Simulation summary

Calculations on the reaction MoHCp(CO)3* → MoCp(CO)3* + H* on Mo(110) with harmonic transition-state theory on r2SCAN+rVV10//rev-vdW-DF2 (remark: the same calculation in rev-vdW-DF2 missed its lab check on barriers; it probably has a faster way to split) yield a log10 of the forward rate constant in s⁻¹ at 200 °C of 13.0, a log10 of the forward rate constant in s⁻¹ at 300 °C of 13.1, a log10 of the forward rate constant in s⁻¹ at 400 °C of 13.1, a log10 of the backward rate constant in site⁻¹ s⁻¹ at 300 °C and unit coverages of 2.7 and a log10 of the fraction of gas-phase collisions with the surface that lead to reaction at 300 °C of 0.0.

With harmonic transition-state theory on rev-vdW-DF2, we obtain for hfac ligand decomposition on Rh(211) (hfac* → CF$_{3}$C(O)CC(CF$_{3}$)O* + H*) (hfac: hexafluoroacetylacetonate) (remark: this method missed its lab check on barriers) a log10 of the forward rate constant in s⁻¹ at 200 °C of 4.9, a log10 of the forward rate constant in s⁻¹ at 300 °C of 6.5, a log10 of the forward rate constant in s⁻¹ at 400 °C of 7.6 and a log10 of the backward rate constant in site⁻¹ s⁻¹ at 300 °C and unit coverages of 8.1.

With harmonic transition-state theory on r2SCAN+rVV10//rev-vdW-DF2, we obtain for the surface reaction C$_{2}$H$_{6}$_ads → C$_{2}$H$_{5}$_ads + H_ads on single-crystal Ru(0001) (remark: the same calculation in rev-vdW-DF2 missed its lab check on barriers) a log10 of the forward rate constant in s⁻¹ at 200 °C of 7.4, a log10 of the forward rate constant in s⁻¹ at 300 °C of 8.2, a log10 of the forward rate constant in s⁻¹ at 400 °C of 8.8, a log10 of the backward rate constant in site⁻¹ s⁻¹ at 300 °C and unit coverages of 4.9 and a log10 of the fraction of gas-phase collisions with the surface that lead to reaction at 300 °C of -2.8.

With harmonic transition-state theory on rev-vdW-DF2, we obtain for the reaction Si2H6* → 2 SiH3* on Si-terminated C54-TiSi2(111) precovered with 3.7 N(CH3)2 per nm² (surface cell area 1.36 nm²) (remark: this method missed its lab check on clean surfaces' barriers; an adsorbed state may be short-lived; it may split as it lands; the layer rearranges into a higher form than its reference, and a lower one may exist) a log10 of the forward rate constant in s⁻¹ at 200 °C of 2.8, a log10 of the forward rate constant in s⁻¹ at 300 °C of 4.1 and a log10 of the forward rate constant in s⁻¹ at 400 °C of 5.1.

Calculations on the surface reaction Al(CH$_{3}$)Br_ads → Al(CH$_{3}$)_ads + Br_ads on single-crystal W(110) with harmonic transition-state theory on r2SCAN+rVV10//rev-vdW-DF2 (remark: the same calculation in rev-vdW-DF2 missed its lab check on barriers; a bond is so stretched that an adsorbate may be little more than its pieces) yield a log10 of the forward rate constant in s⁻¹ at 200 °C of 12.1, a log10 of the forward rate constant in s⁻¹ at 300 °C of 12.2 and a log10 of the forward rate constant in s⁻¹ at 400 °C of 12.3.

With harmonic transition-state theory on rev-vdW-DF2, we obtain for surface decomposition of SiF$_{2}$N(CH$_{3}$)$_{2}$* to SiFN(CH$_{3}$)$_{2}$* + F* on the Si termination of tetragonal-phase WSi$_{2}$(112) (remark: this method missed its lab check on barriers) a log10 of the forward rate constant in s⁻¹ at 200 °C of 5.9, a log10 of the forward rate constant in s⁻¹ at 300 °C of 7.1 and a log10 of the forward rate constant in s⁻¹ at 400 °C of 8.0.

Calculations on the reaction Ir(acac)3* → Ir(CH3C(O)CC(CH3)O)(acac)2* + H* on Ir(111) precovered with 23.6 B per nm² (1.61 nm² cell, acac: acetylacetonate) with harmonic transition-state theory on r2SCAN+rVV10//rev-vdW-DF2 (remark: the same calculation in rev-vdW-DF2 missed its lab check on clean surfaces' barriers; the search may have missed a lower arrangement of the layer) yield a log10 of the forward rate constant in s⁻¹ at 200 °C of -3.2, a log10 of the forward rate constant in s⁻¹ at 300 °C of -0.4, a log10 of the forward rate constant in s⁻¹ at 400 °C of 1.7 and a log10 of the fraction of gas-phase collisions with the surface that lead to reaction at 300 °C of -4.4.

With harmonic transition-state theory on rev-vdW-DF2, we obtain for the reaction MoO(OH)* + H* → MoO* + H2O* on Mo/Si-terminated tetragonal MoSi2(110) (remark: this method missed its lab check on barriers; the saddle is only one stage's, and another may be higher; DFT didn't follow the whole path) a log10 of the forward rate constant in site⁻¹ s⁻¹ at 200 °C and unit coverages of -8.5, a log10 of the forward rate constant in site⁻¹ s⁻¹ at 300 °C and unit coverages of -4.7, a log10 of the forward rate constant in site⁻¹ s⁻¹ at 400 °C and unit coverages of -2.0 and a log10 of the backward rate constant in site⁻¹ s⁻¹ at 300 °C and unit coverages of 9.9.